Simulation summary

Within ωB97M-V//PBE0-D3(BJ), the gas-phase reaction Cu(OMe) → CuH + HCHO (remark: not checked against measurements) is found to have a one-step activation enthalpy at 298 K of 104.0 kJ mol⁻¹, a one-step activation free energy at 298 K and 1 bar of 107 kJ mol⁻¹, a one-step activation free energy at 500 K and 1 bar of 108 kJ mol⁻¹ and a one-step activation free energy at 700 K and 1 bar of 110 kJ mol⁻¹.

the protolysis reaction TiI4(g) + CH3CH(CH3)OH(g) → Ti(CH3CH(CH3)O)I3(g) + HI(g) was studied in ωB97M-V//ωB97X-D3(BJ) (remark: this method missed its lab check on activation energies), where its H(TS) − H(separated reactants) at 298 K on the singlet (S = 0) surface equals 10.8 kJ mol⁻¹.